HSE06 gives a Hf atom occupying a Ti lattice site (HfTi) in lead zirconate titanate 50/50 (Pb$_{2}$ZrTiO$_{6}$) (R3m) a closest hafnium–oxygen distance, charge state 0 of 2.03 Å and a Hf displacement from the ideal lattice site, charge state 0 of 0.07 Å. HSE06 gives Hf on Al's site in YAG (Y3Al5O12) (Ia-3d) (on the 16a site with 6 O neighbours at a mean 1.92 Å) (remark: this charge state isn't settled) a closest hafnium–oxygen distance, charge state +1 of 2.05 Å, a Hf displacement from the ideal lattice site, charge state +1 of 0.00 Å, a closest hafnium–oxygen distance, charge state -1 of 2.03 Å and a Hf displacement from the ideal lattice site, charge state -1 of 0.18 Å. DD-RSH-CAM predicts that a Hf atom occupying a Zr lattice site (HfZr) in polar orthorhombic zirconium oxide has a closest hafnium–oxygen distance, charge state +2 of 2.00 Å, a Hf displacement from the ideal lattice site, charge state +2 of 0.30 Å, a closest hafnium–oxygen distance, charge state 0 of 2.04 Å and a Hf displacement from the ideal lattice site, charge state 0 of 0.01 Å.